Computed values

According to r2SCAN meta-GGA, an O atom (bonded to 1 In and 2 Ga at 1.81 to 2.15 Å) in amorphous InGaZnO4 of low density (5.53 g/cm³) (defect-free, quenched sample 7) (remark: such values missed their lab check; a learned potential made the glass) has a ¹⁷O quadrupolar coupling constant C_Q of 5.48 MHz and a η (EFG) of 0.28.